bulk diffusion of Ta in Mo by DFT-PBEsol (remark: the same calculation in r2SCAN missed its lab check) -> activation energy including any defect formation 4.30 eV
Y transport along the Σ11 (113)/[1$\bar{1}$0] symmetric tilt grain boundary in face-centred cubic Ir by DFT (r2SCAN) (remark: this method missed its lab check) -> activation energy including any defect formation (along [1-10]) 3.57 eV, activation energy including any defect formation (along [33-2]) 4.22 eV, activation energy in the easiest direction minus the bulk's -0.13 eV, activation energy in the easiest direction minus the bulk's, plus the segregation energy -1.43 eV
Cu diffusion along the fcc Rh Σ3[1$\bar{1}$0](112) STGB by DFT (r2SCAN) (remark: this method missed its lab check) -> activation energy including any defect formation (along [1-10]) 2.45 eV, activation energy including any defect formation (along [11-1]) 2.52 eV, activation energy in the easiest direction minus the bulk's -0.99 eV, activation energy in the easiest direction minus the bulk's, plus the segregation energy -1.14 eV
Cl diffusion along the coincidence interface of Cu(001) with TiN(001), coincidence-site match of 13:9 surface cells, θ = 33.7°, TiN strain 1.5%, 1.5% by RPBE (remark: the same calculation in r2SCAN missed its lab check; an idealized interface) -> activation energy including any defect formation (along [110]) 0.64 eV, activation energy including any defect formation (along [-110]) 0.64 eV
Sn diffusion along the Σ7 (21-30)[0001] symmetric tilt grain boundary in hcp Ru by RPBE (remark: the same calculation in r2SCAN missed its lab check) -> activation energy including any defect formation (along [0001]) 3.15 eV, activation energy including any defect formation (along [4-510]) 4.06 eV, activation energy in the easiest direction minus the bulk's -1.29 eV, activation energy in the easiest direction minus the bulk's, plus the segregation energy -2.80 eV
B diffusion along the Σ11 (332)[1-10] symmetric tilt grain boundary in bcc W by DFT (r2SCAN) (remark: this method missed its lab check) -> activation energy including any defect formation (along [1-10]) 2.51 eV, activation energy including any defect formation (along [11-3]) 1.05 eV, activation energy in the easiest direction minus the bulk's -0.65 eV, activation energy in the easiest direction minus the bulk's, plus the segregation energy -3.62 eV
Ar diffusion along the coincidence-site-lattice interface between Ru(0001) and Ti-terminated TiN(111), coincidence-site match of 16:13 surface cells, θ = 13.9°, TiN strain 0.3%, 0.3% by RPBE (remark: the same calculation in r2SCAN missed its lab check; an idealized interface) -> activation energy including any defect formation (along [2-1-10]) 3.04 eV, activation energy including any defect formation (along [01-10]) 3.04 eV, activation energy in the easiest direction minus the bulk's -0.47 eV, activation energy in the easiest direction minus the bulk's, plus the segregation energy -2.22 eV
Mg diffusion within the Σ5 symmetric tilt grain boundary with (310) boundary plane and [001] tilt axis in fcc Al by RPBE (remark: the same calculation in r2SCAN missed its lab check) -> activation energy including any defect formation (along [001]) 1.22 eV, activation energy including any defect formation (along [1-30]) 1.32 eV, activation energy in the easiest direction minus the bulk's 0.04 eV, activation energy in the easiest direction minus the bulk's, plus the segregation energy -0.45 eV
interphase-boundary diffusion of C along the coincidence-matched Rh(111)/Ti(0001) interface, 16:13 lattice match, 13.9° rotation, strains of 1.6% and 1.6% in Ti by DFT-PBEsol (remark: the same calculation in r2SCAN missed its lab check; an idealized interface; metastable, as the host can rebuild around the defect; the defect probably lies lower away from the interface) -> activation energy including any defect formation (along [-101]) 0.72 eV, activation energy including any defect formation (along [1-21]) 0.72 eV, activation energy in the easiest direction minus the bulk's -1.10 eV, activation energy in the easiest direction minus the bulk's, plus the segregation energy -1.72 eV
diffusion of O along the Ir(111)–TaN(0001) coincidence boundary, with Ta-terminated WC-type TaN, coincidence-site match of 16:13 surface cells, θ = 13.9°, TaN strain 2.7%, 2.7% by DFT-PBEsol (remark: the same calculation in r2SCAN missed its lab check; an idealized interface) -> activation energy including any defect formation (along [-101]) 2.69 eV, activation energy including any defect formation (along [1-21]) 2.69 eV, activation energy in the easiest direction minus the bulk's 0.04 eV, activation energy in the easiest direction minus the bulk's, plus the segregation energy -4.52 eV
diffusion of Au along the Cu(111)–TaN(0001) coincidence boundary, with N-terminated WC-type TaN, coincidence-site match of 4:3 surface cells, θ = 30°, TaN strain -0.6%, -0.6% by DFT (r2SCAN) (remark: this method missed its lab check; an idealized interface) -> activation energy including any defect formation (along [-101]) 1.79 eV, activation energy including any defect formation (along [1-21]) 1.79 eV, activation energy in the easiest direction minus the bulk's 0.00 eV, activation energy in the easiest direction minus the bulk's, plus the segregation energy -0.03 eV
interphase-boundary diffusion of S along the coincidence-matched Cu(111)/Ru(0001) interface, 13:12 lattice match, 16.1° rotation, strains of -2.7% and -2.7% in Ru by DFT (r2SCAN) (remark: this method missed its lab check; an idealized interface) -> activation energy including any defect formation (along [-101]) 1.37 eV, activation energy including any defect formation (along [1-21]) 1.37 eV, activation energy in the easiest direction minus the bulk's -0.11 eV, activation energy in the easiest direction minus the bulk's, plus the segregation energy -0.70 eV
lateral Au diffusion within the coincidence-lattice interface of Rh(111) on Ti-terminated TiN(111), coincidence-site match of 16:13 surface cells, θ = 13.9°, TiN strain -0.4%, -0.4% by RPBE (remark: the same calculation in r2SCAN missed its lab check; an idealized interface; metastable, as the host can rebuild around the defect) -> activation energy including any defect formation (along [-101]) 2.90 eV, activation energy including any defect formation (along [1-21]) 2.90 eV, activation energy in the easiest direction minus the bulk's -0.29 eV, activation energy in the easiest direction minus the bulk's, plus the segregation energy -0.60 eV
bulk diffusion of B in Cu by DFT-PBEsol (remark: the same calculation in r2SCAN missed its lab check) -> activation energy including any defect formation 0.98 eV
Nb diffusion along the coincidence-site-lattice interface between Mo(110) and Ti-terminated TiN(111), coincidence-site match of 14:13 surface cells, θ = 0.8°, TiN strain 0.2%, -2.7% by RPBE (remark: the same calculation in r2SCAN missed its lab check; an idealized interface) -> activation energy including any defect formation (along [-111]) 3.89 eV, activation energy including any defect formation (along [1-12]) 3.89 eV, activation energy in the easiest direction minus the bulk's -0.10 eV, activation energy in the easiest direction minus the bulk's, plus the segregation energy -0.03 eV
Cl diffusion along the coincidence interface of Mo(110) with bcc Ta(110), 9:8 lattice match, 19.5° rotation, strains of 1.1% and 1.1% in Ta by RPBE (remark: the same calculation in r2SCAN missed its lab check; an idealized interface; metastable, as the host can rebuild around the defect; the defect probably lies lower away from the interface; an atom of the conductor has entered the other material) -> activation energy including any defect formation (along [-111]) 3.69 eV, activation energy including any defect formation (along [1-12]) 3.69 eV, activation energy in the easiest direction minus the bulk's 0.69 eV, activation energy in the easiest direction minus the bulk's, plus the segregation energy -0.89 eV
Cu diffusion along the coincidence interface of Ir(111) with Ti-terminated TiN(111), matched at 16:13 surface cells, rotated by 13.9°, TiN strained by 0.8% and 0.8% by RPBE (remark: the same calculation in r2SCAN missed its lab check; an idealized interface; metastable, as the host can rebuild around the defect) -> activation energy including any defect formation (along [-101]) 3.52 eV, activation energy including any defect formation (along [1-21]) 3.52 eV, activation energy in the easiest direction minus the bulk's -0.29 eV, activation energy in the easiest direction minus the bulk's, plus the segregation energy -0.53 eV